Calculations on the (111) surface of Mo (Im-3m) (9.9 Å film) with DFT (PBE) yield a workfunction of 4.01 eV. As measured, it has a work function of 4.37 eV (single crystal, (111) face, recommended from several methods).
With DFT (PBEsol), we obtain for N at the O position (N_O) (site 1 of 3) in trigonal ScLuAl2O6 (No. 164) (1 in 18) a total spin magnetic moment of the cell of 1 μ_B and a max. atomic spin moment ms of 0.596 μ_B.
Calculations on the (110) surface of chalcopyrite CuInSe2 (I-42d) (4.1 Å film) with SevenNet-0 (machine-learned potential) yield a surface energy per unit area of 0.24 J m-2.
With PET-MAD-S 1.6+D3(BJ) (machine-learned potential), we obtain for orthorhombic WMoSe4 (No. 51) a cell volume per atom of 20.8 A^3/atom.
With DFT (PBEsol), we obtain for neutral antisite Zr on the Hf sublattice (Zr_Hf) in hexagonal HfZrN2 (No. 187) (36-atom cell) an average outward breathing displacement of the defect's nearest neighbours of 0.022 Å and a maximum atomic displacement in the host lattice of 0.023 Å.
Calculations on Fe at the Mg position (Fe_Mg) (site 2 of 2) in tetragonal Mg3CdO4 (No. 123) (under -2% of biaxial strain in the (001) plane, 1 in 12) with WC yield a calculated maximum gap around the Fermi energy of 0.959 eV and a calculated E_gap (HOMO-LUMO) of 0.000 eV.
With DFT (r2SCAN), we obtain for a neutral Pd vacancy in Pd (Fm-3m) (27-atom cell) an average outward breathing displacement of the defect's nearest neighbours of -0.045 Å and a maximum atomic displacement in the host lattice of 0.045 Å.
With DFT-LDA, we obtain for a free-standing 2D crystal of tetragonal stannous oxide (1 layer) an E_vac − E_VBM of 5.67 eV. In experiments on SnO (P4/nmm), the ionisation energy is 4.65 eV (film, p-type, measured in air, photoelectron spectroscopy in air).